Computed values

According to transition-state theory on PBE0-D3(BJ) on r2SCAN+rVV10 geometries, one HF molecule in non-crystalline GeO<sub>2</sub> (remark: not checked against measurements; a learned potential made the glass; uncertain by an order of magnitude or more; a real film may be far more permeable; in some cells a lower path may be missing, or the gas reacts beyond the saddle, or one of the path's saddles is unconfirmed, so the barrier may be too low) has a base-10 logarithm of the dilute-gas permeability P in mol/(m s Pa) at 200 °C, median across 5 cells of -14.9 and a base-10 logarithm of the dilute-gas permeability P in mol/(m s Pa) at 400 °C, median across 5 cells of -14.8. According to transition-state theory on r2SCAN+rVV10, one H2 molecule in non-crystalline Na<sub>2</sub>Si<sub>2</sub>O<sub>5</sub> (at one cell's bottleneck, in a ring of 3 Na, 3 Si and 6 O atoms, centred 0.63 Å from the nearest atom of the undisturbed glass, closest contact H to O 1.94 Å) (remark: not checked against measurements; a learned potential made the glass; bonds of the glass change; the top is approximate, as no saddle converged; uncertain by an order of magnitude or more; a real film may be far more permeable) has a base-10 logarithm of the gas permeability of that cell in mol/(m·s·Pa) at 25 °C in the dilute limit of -28.2, a base-10 logarithm of the gas permeability of that cell in mol/(m·s·Pa) at 200 °C in the dilute limit of -22.6 and a base-10 logarithm of the gas permeability of that cell in mol/(m·s·Pa) at 400 °C in the dilute limit of -19.8. According to transition-state theory on rev-vdW-DF2 on r2SCAN+rVV10 geometries, one Ne atom in non-crystalline La<sub>2</sub>Si<sub>2</sub>O<sub>7</sub> (remark: not checked against measurements; a learned potential made the glass; uncertain by an order of magnitude or more; a real film may be far more permeable; in some cells the energy may include a settling of the glass, or the top is approximate, as no saddle converged, or the gas only turns or shifts at the saddle) has a base-10 logarithm of the dilute-gas permeability P in mol/(m s Pa) at 25 °C, median across 5 cells of -40.6, a base-10 logarithm of the dilute-gas permeability P in mol/(m s Pa) at 200 °C, median across 5 cells of -30.8, a base-10 logarithm of the dilute-gas permeability P in mol/(m s Pa) at 400 °C, median across 5 cells of -25.8 and a base-10 logarithm of the dilute-gas permeability P in mol/(m s Pa) at 900 °C, median across 5 cells of -20.7. At the transition-state theory on r2SCAN on r2SCAN+rVV10 geometries level, one H2 molecule in amorphous SnO2 (remark: not checked against measurements; a learned potential made the glass; for the intact gas, which may also react with the glass; uncertain by an order of magnitude or more; a real film may be far more permeable; in some cells a lower path may be missing) shows a base-10 logarithm of the dilute-gas permeability P in mol/(m s Pa) at 25 °C, median across 5 cells of -51.5, a base-10 logarithm of the dilute-gas permeability P in mol/(m s Pa) at 200 °C, median across 5 cells of -37.6 and a base-10 logarithm of the dilute-gas permeability P in mol/(m s Pa) at 400 °C, median across 5 cells of -30.6. At the transition-state theory on r2SCAN+rVV10 level, one He atom in non-crystalline Y<sub>2</sub>Si<sub>2</sub>O<sub>7</sub> (remark: not checked against measurements; a learned potential made the glass; uncertain by an order of magnitude or more; a real film may be far more permeable) shows a base-10 logarithm of the dilute-gas permeability P in mol/(m s Pa) at 25 °C, median across 5 cells of -34.9, a base-10 logarithm of the dilute-gas permeability P in mol/(m s Pa) at 200 °C, median across 5 cells of -27.0, a base-10 logarithm of the dilute-gas permeability P in mol/(m s Pa) at 400 °C, median across 5 cells of -23.0 and a base-10 logarithm of the dilute-gas permeability P in mol/(m s Pa) at 900 °C, median across 5 cells of -19.0. According to transition-state theory on r2SCAN+rVV10, one triplet O2 molecule in non-crystalline HfAl<sub>2</sub>O<sub>5</sub> (at one cell's bottleneck, in a ring of 4 Al, 1 Hf and 5 O atoms, centred 1.74 Å from the nearest atom of the undisturbed glass, closest contact O to O 2.27 Å) (remark: not checked against measurements; a learned potential made the glass; the search can miss sites where the gas takes an electron or reacts; for the intact gas, which may also react with the glass; uncertain by an order of magnitude or more; a real film may be far more permeable) has a base-10 logarithm of the gas permeability of that cell in mol/(m·s·Pa) at 25 °C in the dilute limit of -69.4, a base-10 logarithm of the gas permeability of that cell in mol/(m·s·Pa) at 200 °C in the dilute limit of -49.7 and a base-10 logarithm of the gas permeability of that cell in mol/(m·s·Pa) at 400 °C in the dilute limit of -39.6. At the transition-state theory on r2SCAN+rVV10 level, one Cl2 molecule in organosilica glass (SiCOH) with equimolar CH3 and Si (model composition Si<sub>22</sub>C<sub>22</sub>O<sub>33</sub>H<sub>66</sub>) (single-cell bottleneck, center-to-nearest-atom distance 1.17 Å in the pristine glass, closest approach 2.51 Å between Cl and H) (remark: not checked against measurements; the glass is a bond-switching model; for the intact gas, which may also react with the glass; one of the path's saddles is unconfirmed, so the barrier may be too low; the top is approximate, as no saddle converged; uncertain by an order of magnitude or more; a real film may be far more permeable) shows a base-10 logarithm of the gas permeability of that cell in mol/(m·s·Pa) at 25 °C in the dilute limit of -22.4, a base-10 logarithm of the gas permeability of that cell in mol/(m·s·Pa) at 200 °C in the dilute limit of -19.8 and a base-10 logarithm of the gas permeability of that cell in mol/(m·s·Pa) at 400 °C in the dilute limit of -18.5. According to transition-state theory on r2SCAN+rVV10, one triplet O2 molecule in non-crystalline Hf<sub>2</sub>Si<sub>2</sub>O<sub>5</sub>N<sub>2</sub> (remark: not checked against measurements; a learned potential made the glass; the search can miss sites where the gas takes an electron or reacts; for the intact gas, which may also react with the glass; may be too low, as a cell with no path isn't counted; uncertain by an order of magnitude or more; a real film may be far more permeable; in some cells what the saddle joins is unconfirmed, or the gas is partly an ion, which semilocal DFT favours, or some of the gas's spin passes to the glass, or the top is approximate, as no saddle converged) has a base-10 logarithm of the dilute-gas permeability P in mol/(m s Pa) at 25 °C, median across 4 cells of -56.0, a base-10 logarithm of the dilute-gas permeability P in mol/(m s Pa) at 200 °C, median across 4 cells of -41.2, a base-10 logarithm of the dilute-gas permeability P in mol/(m s Pa) at 400 °C, median across 4 cells of -33.6 and a base-10 logarithm of the dilute-gas permeability P in mol/(m s Pa) at 900 °C, median across 4 cells of -25.9. According to transition-state theory on r2SCAN+rVV10, one HCl molecule in amorphous TiSi2O6 (at one cell's bottleneck, in a ring of 1 Ti, 7 Si and 8 O atoms, centred 1.75 Å from the nearest atom of the undisturbed glass, closest contact H to O 1.73 Å) (remark: not checked against measurements; a learned potential made the glass; may hold only below about 10^5 Pa; for the intact gas, which may also react with the glass; uncertain by an order of magnitude or more; a real film may be far more permeable) has a base-10 logarithm of the gas permeability of that cell in mol/(m·s·Pa) at 25 °C in the dilute limit of -37.5. According to transition-state theory on PBE0-D3(BJ) on r2SCAN+rVV10 geometries, one NO molecule in low-density a-SiO<sub>2</sub> (remark: not checked against measurements; the glass is a bond-switching model; the search can miss sites where the gas takes an electron or reacts; uncertain by an order of magnitude or more; a real film may be far more permeable; in some cells what the saddle joins is unconfirmed, or the top is approximate, as no saddle converged) has a base-10 logarithm of the dilute-gas permeability P in mol/(m s Pa) at 25 °C, median across 5 cells of -12.1, a base-10 logarithm of the dilute-gas permeability P in mol/(m s Pa) at 200 °C, median across 5 cells of -12.7, a base-10 logarithm of the dilute-gas permeability P in mol/(m s Pa) at 400 °C, median across 5 cells of -12.9 and a base-10 logarithm of the dilute-gas permeability P in mol/(m s Pa) at 900 °C, median across 5 cells of -13.0. At the transition-state theory on r2SCAN+rVV10 level, one H2O molecule in amorphous GeSe (at one cell's bottleneck, centred 2.62 Å from the nearest atom of the undisturbed glass, closest contact H to Se 2.33 Å) (remark: not checked against measurements; a learned potential made the glass; may hold only below about 10^4 Pa; uncertain by an order of magnitude or more; a real film may be far more permeable) shows a base-10 logarithm of the gas permeability of that cell in mol/(m·s·Pa) at 25 °C in the dilute limit of -16.6. At the transition-state theory on r2SCAN+rVV10 level, one triplet O2 molecule in non-crystalline Y<sub>2</sub>O<sub>3</sub> (in the limiting constriction of one cell, whose centre lies 1.6 Å from the nearest atom of the undistorted network, shortest contact 2.18 Å for O···O) (remark: not checked against measurements; a learned potential made the glass; bonds of the glass change; the search can miss sites where the gas takes an electron or reacts; for the intact gas, which may also react with the glass; the gas reacts beyond the saddle; counted from a lower form of the glass; the gas is partly an ion, which semilocal DFT favours; some of the gas's spin passes to the glass; one of the path's saddles is unconfirmed, so the barrier may be too low; a lower path may be missing; uncertain by an order of magnitude or more; a real film may be far more permeable) shows a base-10 logarithm of the gas permeability of that cell in mol/(m·s·Pa) at 25 °C in the dilute limit of -59.1, a base-10 logarithm of the gas permeability of that cell in mol/(m·s·Pa) at 200 °C in the dilute limit of -43.2 and a base-10 logarithm of the gas permeability of that cell in mol/(m·s·Pa) at 400 °C in the dilute limit of -35.1.